Calculated properties

PBEsol run on HfRh3 [Pm-3m], neutral Rh vacancy, 32-atom cell finished: density of states within about 0.4 eV of the Fermi level = 0.966 states/eV per atom
PBE+D4 run on InGaO₃ [R3̄], neutral Ga interstitial, pure-element reservoirs, 40-atom supercell (remark: doubtful: it includes the strain energy of another functional's geometry) finished: formation energy = 5.06 eV
PBE run on La2Au2SnAs [P-6m2] finished: density of states within about 0.2 eV of the Fermi level = 0.783 states/eV per atom
BLYP run on CoAuSi₂ [Pmn2₁], (100) face, 10.5 Å thick film finished: work function = 4.43 eV